DFT-PBEsol run on hexagonal AuCuGa2O4 in P-6m2 finished: formation energy per atom = -1.3 eV/atom
rSCAN run on tetragonal ScSbTe in P4/nmm finished: formation energy per atom = -0.9 eV/atom
r2SCAN+D3(BJ)-ATM run on tetragonal PdCuAl2 in P4/mmm finished: formation energy per atom = -0.6 eV/atom
DFT-PBEsol run on tetragonal LiCd2AlO4 in I-42m finished: formation energy per atom = -1.8 eV/atom
LAK run on trigonal Cd2Pb2SSe3 in P3m1 finished: formation energy per atom = -0.7 eV/atom
DFT (r2SCAN) run on cubic TaIrCu4 in F-43m finished: formation energy per atom = -0.2 eV/atom
DFT (r2SCAN) run on Zr2InZn6 in P6/mmm finished: formation energy per atom = -0.2 eV/atom
DFT (r2SCAN) run on BaAg4La in F-43m finished: formation energy per atom = -0.1 eV/atom
hybrid DFT (HSE06) run on cubic HfTaF6 in Fm-3m (remark: doubtful: a missing or small moment may come from starting with too little spin, or none) finished: formation energy per atom = -2.8 eV/atom
DFT-PBEsol run on Ga3Al2N4As in Cm finished: formation energy per atom = -0.7 eV/atom
DFT-PBEsol run on orthorhombic Al2NP in Pmn2_1 finished: formation energy per atom = -0.8 eV/atom
vdW-DF3-opt2 run on defect chalcopyrite CdAl2Se4 in I-4 finished: formation energy per atom = -0.8 eV/atom
r2SCAN+D3(BJ) run on tetragonal Zn2IBr3 in P-4m2 (remark: doubtful: it includes the strain energy of another functional's geometry) finished: formation energy per atom = -0.5 eV/atom
DFT-PBEsol run on trigonal Sc2CF2 in P-3m1 finished: formation energy per atom = -2.5 eV/atom
hybrid DFT (HSE06) run on Zr2TiVN4 in P3m1 finished: formation energy per atom = -1.5 eV/atom
hybrid DFT (HSE06) run on rhombohedral CaSr4 in R-3m finished: formation energy per atom = 0.0 eV/atom